Computed values

Al3NiY in #62, (101) slab by the study of adsorption in HSE06+D4 (starting from r2SCAN's structures) -> HSE06+D4 adsorption energy of hydrogen -0.81 eV, CO adsorption energy (HSE06+D4) -2.47 eV, ΔΔE_ads(H − CO) with the D4-corrected HSE06 hybrid functional 1.66 eV
GaCo4Sr2Si3 in #99, (001) slab by r²SCAN (remark: on the Sr side of (001), next to Si and Sr) -> E_ads(dissociated H2, adjacent fragments, r2SCAN) -0.56 eV